Formula & Symmetry & Method & Remark & ΔE_f [eV atom⁻¹] \\
\hline
Zn2Hg2SSeTe2 & Fmm2 & PET-OMAD-S (machine-learned potential) & - & -0.3 \\
stannite CuZn2GaSe4 & I-42m & r²SCAN & - & -0.7 \\
Ge3C & P-3m1 & TM & - & 0.5 \\
Ga3BN2As2 & Cm & HSE06 & - & -0.2 \\
ReMoTiS6 & Cm & BEEF-vdW & - & -0.9 \\
CaNiGe & P4/nmm & HSE06 & doubtful: it includes the strain energy of another functional's geometry & -0.5 \\
Sn3GaC3N & Pm & LAK & doubtful: it includes the strain energy of another functional's geometry & 0.5 \\
Al3In3P2Sb4 & P3m1 & LAK & doubtful: it includes the strain energy of another functional's geometry & -0.3 \\
Co3CuAl2 & P4mm & OFR2 & - & -0.2 \\
GaIn3Se4 & Cmcm & PBEsol & - & -0.4 \\
Al2B & P63/mmc & rVV10 & - & 0.2 \\
GaInCa2N2 & P4mm & PBEsol & - & -0.7 \\